Computed values

cubic Cs₂NaTiCl₆ in Fm3̄m; GGA-PBE; formation energy -1.89 eV per atom
trigonal Rb₂ZrSe₆ in P3; r2SCAN+rVV10; formation energy -0.97 eV per atom
monoclinic Mn₅Fe₄Al₃ in C2/m; r²SCAN; volume 13.5 Å³ per atom
rhombohedral lithium hexafluoroantimonate(V) in R3̄; GGA-PBE; incompressibility 12 GPa
monoclinic Ca₃(CN₂)Te₂ in C2/m; DD-RSH-CAM with spin-orbit coupling; calculated electronic band gap 2.71 eV
monoclinic Bi₄BrCl₃ in Cm; r2SCAN with spin-orbit coupling; energy gap from the r2SCAN meta-GGA with spin-orbit interaction 0.00 eV
BaAu4Ga4 in P4/mbm, no spin; r²SCAN; volume 21.7 Å³ per atom
orthorhombic RbAuO₂ in Cmcm; HSE; calculated electronic band gap 3.35 eV
orthorhombic Ca₆MgNi₂ in Immm; r²SCAN; net spin moment 0.00 μB per atom
Re2FeSi in Fm-3m; r²SCAN; net spin moment 0.00 μB per atom
CsB3O5 in Cc; G0W0 with the Bethe-Salpeter equation (from r2SCAN); lowest direct exciton energy (G0W0+BSE) 7.27 eV; calculated electron–hole binding energy counted in the optical gap E_opt 1.38 eV
orthorhombic potassium dioxide in Immm; r2SCAN+rVV10 (remark: the magnetic order is undecided); maximum local moment m_max 0.32 Bohr magnetons; μ0M 0.24 T; energy by which FM order is favored over the best competing order 3 meV per magnetic atom
BaTa2O6 in P4/mmm; r²SCAN; volumetric mass density 7.77 g/cm^3; formation energy with respect to competing phases 56 meV per atom; cohesive energy 7.12 eV per atom [measured: BaTa2O6 (hexagonal, P6/mmm): density = 7.65 g/cm³ (experimental density)]
trigonal Ta₃NbGa₂C₂ in P3m1; r²SCAN; volumetric mass density 11.66 g/cm^3; cohesive energy 6.99 eV per atom; total density of states (TDOS) at EF 0.38 per eV per atom
orthorhombic RbLi₂YF₆ in Pmma; r²SCAN; formation energy -3.57 eV per atom
monoclinic LiBr·H₂O in P2; r2SCAN+D4; volumetric mass density 2.66 g/cm^3; formation energy with respect to competing phases 32 meV per atom [measured: LiBr(H2O) (phase not stated): density = 2.51 g/cm³]